Computed values

1. the reaction CH2CC* + O* → CHCC* + OH* on Ru(10-11): RPBE//rev-vdW-DF2 ETS − EIS, with the reactants adsorbed separately as the initial state 1.81 eV
2. reaction MoCp2Cl2* + Si(CH3)3* → MoCp2Cl* + SiCl(CH3)3* on Mo(110): RPBE//rev-vdW-DF2 (remark: the barrier may be far too high, as the path may not begin at the reactant's lowest pose) ETS − EIS, with the reactants adsorbed separately as the initial state 2.45 eV